{"compound": "AsB", "system": "vacancy-mediated zinc diffusion on the boron sublattice, zinc-blende, 4- charge state", "method": "hybrid DFT (HSE06)", "remark": "The guest and the vacancy have formal charges of one sign, so they may repel, and be kept together only by the definition; In r2SCAN a form with the empty site further from the guest, or the host further rearranged, lies up to 0.2 eV below the lowest compact form; The r2SCAN search in 216 sites also met a path whose top is at only about 3.1 eV; this method missed its lab check", "migration barrier (in all three dimensions) [eV]": 3.98}
{"compound": "SiC", "space_group": "F-43m", "system": "As migration by the vacancy mechanism, 3C, on Si's site, paired with a vacancy of Si, charge 0, unpaired electrons: 1", "method": "DFT (r2SCAN)", "migration barrier (in all three dimensions) [eV]": 4.34, "top of the highest hop in which the guest moves [eV]": 4.34}
{"compound": "ordered ScSb0.5As0.5", "space_group": "#194", "system": "interstitial scandium diffusion, path: the easiest", "method": "r2SCAN on a learned potential's paths", "migration barrier [eV]": 2.12}
{"compound": "SZn", "space_group": "#216", "system": "interstitial cobalt diffusion, zinc-blende, 1+ charge state, unpaired electrons: 2", "method": "DFT (r2SCAN)", "migration barrier (in all three dimensions) [eV]": 0.59}
{"compound": "LiTaO3", "space_group": "R3c", "system": "Ge migration by the interstitial mechanism, rhombohedral, charge +4", "method": "DFT (r2SCAN)", "migration barrier (in all three dimensions) [eV]": 2.98}
{"compound": "HfO4Si", "space_group": "#141", "system": "interstitial palladium diffusion, zircon-type, neutral charge state", "method": "DFT (r2SCAN)", "migration barrier (along [0 0 1]) [eV]": 0.10, "upper bound on the migration barrier (in all three dimensions) [eV]": 2.39}
{"compound": "TeZn", "space_group": "#216", "system": "vacancy-mediated selenium diffusion on the tellurium sublattice, zinc-blende, 2+ charge state", "method": "DFT (r2SCAN)", "migration barrier (in all three dimensions) [eV]": 1.76, "top of the highest hop in which the guest moves [eV]": 1.76}
{"compound": "In2O3", "system": "Si migration by the interstitial mechanism, bixbyite, charge +4", "method": "RPA+ on HSE06's orbitals", "remark": "this method missed its lab check", "migration barrier (in all three dimensions) [eV]": 2.41}
{"compound": "HfO2", "system": "vacancy-mediated strontium diffusion on the hafnium sublattice, polar orthorhombic, 6- charge state", "method": "RPA+ on HSE06's orbitals", "remark": "this method missed its lab check", "migration barrier (along [0 0 1]) [eV]": 2.98}
{"compound": "Ag3PS4", "space_group": "#31", "system": "silver vacancy diffusion, ion charge: 1, path: the easiest", "method": "r2SCAN on a learned potential's paths", "migration barrier [eV]": 0.31}
{"compound": "TiO2", "space_group": "I41/amd", "system": "Mg migration by the vacancy mechanism, anatase, on Ti's site, paired with a vacancy of Ti, charge -6", "method": "hybrid DFT (HSE06)", "remark": "The guest and the vacancy have formal charges of one sign, so they may repel, and be kept together only by the definition", "migration barrier (along [0 1 0]) [eV]": 2.23, "top of the highest hop in which the guest moves [eV]": 1.91}
{"compound": "Al2O3", "space_group": "#12", "system": "interstitial silicon diffusion, θ-phase, 4+ charge state", "method": "hybrid DFT (HSE06)", "remark": "In r2SCAN a form with the displaced host atom further from the guest, or the host further rearranged, lies up to 0.2 eV below the lowest compact form", "migration barrier (along [0 1 0]) [eV]": 1.41}